Computed values

According to r2SCAN, an O atom (bonded to 1 In and 2 Ga; 3.02 Å from the defect) (the lower in shift of 2 such) at interstitial H (charge +1; as a hydroxyl; nearest metals Ga at 2.5 Å, Ga at 2.6 Å, In at 2.6 Å, Ga at 2.9 Å and Zn at 3.1 Å) in InGaZnO4 in the amorphous state (remark: not checked against measurements; a learned potential made the glass; without the cell's charged background, about 0.2 eV higher per unit of positive charge; with the core hole its sign may differ) has an initial-state ΔBE(O 1s) vs. the O mean in the defect-free film of -0.10 eV and an initial-state chemical shift of the O 1s XPS binding energy from the same atom's defect-free value of -0.01 eV.